{"compound": "TiNbGe4(110) surface", "space_group": "F222", "system": "6.5-Å-thick slab", "method": "PET-OMAD-S (machine-learned potential)", "surface energy [J/m²]": 1.6}
{"compound": "ordered Al0.75Ga0.25N", "space_group": "Pm-3m", "system": "Zn-for-Ga substitution, sublattice concentration 1/4", "method": "GGA-PBEsol", "substitution energy [eV]": 1.7}
{"compound": "BeZn2S2Te(010) surface", "space_group": "Imm2", "system": "3.9-Å-thick slab", "method": "HSE06@PBE", "calculated band gap [eV]": 2.8}
{"compound": "zinc-blende gallium antimonide(110) surface", "space_group": "F-43m", "system": "4.4-Å-thick slab", "method": "GGA-PBE", "electron affinity [eV]": 3.9, "expt.": "electron affinity 4.06 eV (single crystal, (110) face, photoelectric threshold minus gap)"}
{"compound": "ordered Mg0.5Zn0.5O(10-10) surface", "space_group": "R-3m", "system": "3.5-Å-thick slab", "method": "PBE+D3(BJ)", "electron affinity [eV]": 4.1}
{"compound": "Pd2Se3S", "space_group": "P21", "method": "PBE+rVV10L", "remark": "doubtful: it includes the strain energy of another functional's geometry", "formation energy [eV per atom]": -0.3}
{"compound": "YNi2Si2", "space_group": "I4/mmm", "method": "LDA", "density of states within about 0.4 eV of the Fermi level [states/eV per atom]": 0.589}
{"compound": "ordered W0.5Mo0.5S0.5Se1.5", "space_group": "Pmn21", "system": "ultrathin sheet, 4-layer slab", "method": "r2SCAN+D3(BJ)", "hole mass (harmonic mean over directions) [m_e]": 1.089}